Calculated properties

According to SCAN+rVV10, the neutral gallium self-interstitial (Ga_i) in indium gallium antimonide InGa5Sb6 [R3] (24-site supercell) has a computed occupied-unoccupied gap of 0.000 eV.
At the PBEsol level, a neutral Te vacancy in Pb2SeTe [Pmmn] (32-atom cell) shows a computed occupied-unoccupied gap of 0.000 eV.
According to HSE06, an indium atom occupying a bismuth lattice site (InBi) in bismuth oxytelluride [I4/mmm] (with 25% indium) has a computed occupied-unoccupied gap of 0.000 eV.
At the PBEsol level, a neutral P vacancy in GaAl4P2Sb3 [Imm2] (30-atom cell) shows a computed occupied-unoccupied gap of 0.000 eV.
At the r²SCAN level, a neutral vacant silicon site (VSi) (next to 3 Ge and 1 Si) in Ge3Si5 [I-42m] (64-site supercell) (remark: doubtful: the moment doesn't fit the electron count, so bands are partly filled on this k-mesh) shows a computed occupied-unoccupied gap of 0.000 eV.
At the PBEsol level, a neutral Al vacancy (next to 2 As and 2 Sb) in In3Al2AsSb4 [Imm2] (30-atom cell) shows a computed occupied-unoccupied gap of 0.000 eV.
According to HSE03, an indium atom occupying a bismuth lattice site (InBi) (site 4 of 4) in bismuth telluride Bi8Te3 [C2/m] (substitution level 1/24) has a computed occupied-unoccupied gap of 0.000 eV.
According to HSEsol, an antimony atom occupying a gallium lattice site (SbGa) in wurtzite gallium arsenide (substitution level 1/18) has a computed occupied-unoccupied gap of 0.191 eV and a maximum site-projected spin moment of 0.000 μ_B.
According to LDA, PdRuGeSi [Pmn21] has a computed occupied-unoccupied gap of 0.000 eV.
At the rMGGAC level, Mg substituting for Na in NaSeAsS [Cc] (1 in 8) shows a computed occupied-unoccupied gap of 0.000 eV.
According to HSE06, Ge substituting for Sb (site 3 of 4) in Na3InSb2 [P21/c] (1 in 16) has a computed occupied-unoccupied gap of 0.184 eV.
At the SCAN+rVV10 level, antiperovskite SnBa3O shows a computed occupied-unoccupied gap of 0.000 eV.
According to DD-RSH-CAM, a boron atom occupying a carbon lattice site (BC) in LiCO2 [P21/c] (substitution level 1/8) has a computed occupied-unoccupied gap of 5.675 eV, a total spin magnetic moment of the cell of 1 μ_B and a maximum site-projected spin moment of 0.225 μ_B.
At the SOGGA level, a neutral Bi-on-Te antisite in LaBiTe [Pnma] (24-atom cell) shows a computed occupied-unoccupied gap of 0.000 eV.
At the HSE06 level, a cadmium atom occupying a tantalum lattice site (CdTa) in tantalum arsenide [I41md] (with 5.56% cadmium) shows a computed occupied-unoccupied gap of 0.000 eV.
According to PBEsol, an aluminum atom occupying a tin lattice site (AlSn) in PtSn3S7Te [R3m] (substitution level 1/6) has a computed occupied-unoccupied gap of 0.000 eV.
According to rev-vdW-DF2, the lead tin sulfide Pb4Sn3S7 [Cm] has a computed occupied-unoccupied gap of 0.000 eV.
At the HSE06 level, Sb substituting for Te in Cd5S4Te [I-4m2] (1 in 5) shows a computed occupied-unoccupied gap of 0.000 eV.
According to LDA, a tin atom occupying an arsenic lattice site (SnAs) (site 1 of 2) in Ga5N2As2Sb [R3m] (substitution level 1/8) has a computed occupied-unoccupied gap of 0.000 eV.
According to HSE06, an aluminum atom occupying a germanium lattice site (AlGe) (site 6 of 9) in Ge9Si7 [R3m] (substitution level 1/27) has a computed occupied-unoccupied gap of 0.000 eV.
According to HSE06, a bismuth atom occupying a selenium lattice site (BiSe) in cadmium mercury selenide CdHg3Se4 [I-42m] (substitution level 1/16) (remark: doubtful: the moment doesn't fit the electron count, so bands are partly filled on this k-mesh) has a computed occupied-unoccupied gap of 0.000 eV, a total spin magnetic moment of the cell of 0.750 μ_B and a maximum site-projected spin moment of 0.215 μ_B.
According to HSE06, a neutral Cu interstitial in NaAgV2O4F4 [P2/c] (48-atom cell) has a computed occupied-unoccupied gap of 0.397 eV, a total spin magnetic moment of the cell of 1 μ_B and a maximum site-projected spin moment of 0.559 μ_B.
At the PBEsol level, Sn2Zn2Cu4SeS7 [Cm] (mid pair) shows a computed occupied-unoccupied gap of 0.000 eV.
At the PBEsol level, Sn2Ga19P15Sb6 [Cm] (distant pair) shows a computed occupied-unoccupied gap of 0.000 eV.